{"formula": "C11H15CuCl2N2O2", "sg": "P1", "case": "at p = 1 GPa", "xc": "DD-PBE0", "calculated lowest direct bandgap [eV]": 2.439}